Calculated properties

With r2SCAN+rVV10, we obtain for C8H20Cl2CoN4O4 (P-1) an other spins edge below the valence band top of 0.09 eV and an other spins edge above the conduction band bottom of 1.90 eV.